Simulation summary

hexagonal CdSiN2 (P-6m2, No. 187) by r2SCAN+D3(BJ) => mass density 4.922 g/cm3, mean nearest-neighbor separation 1.946 angstrom, a 3.371 angstrom, lattice parameter c 5.777 angstrom, mean Cd-site bond distance (CN = 3) 1.946 angstrom
cubic Laves phase TiCo2 by DFT-LDA => mass density 8.069 g/cm3, mean nearest-neighbor separation 2.425 angstrom, a 6.486 angstrom, mean Ti-site bond distance (CN = 16) 2.719 angstrom; vs experiment: a = 6.704 Å (cubic)